Computed values

a learned potential, on a structure that the potential relaxed and DFT didn't predicts that hexagonal Lu8NiY (P-6m2) has a volume after relaxation with a machine-learning interatomic potential instead of DFT of 27.66 Å^3/atom, a formation energy from a machine-learning potential on its own relaxed structure without DFT relaxation of -0.026 eV/atom and a MLIP energy above competing phases (MLIP-relaxed structure, no DFT relaxation) of 82 meV atom⁻¹.
a learned potential, on a structure that the potential relaxed and DFT didn't predicts that hexagonal Ir3LiTc2 (P-6m2) has a volume after relaxation with a machine-learning interatomic potential instead of DFT of 13.85 Å^3/atom, a formation energy from a machine-learning potential on its own relaxed structure without DFT relaxation of -0.145 eV/atom and a MLIP energy above competing phases (MLIP-relaxed structure, no DFT relaxation) of 121 meV atom⁻¹.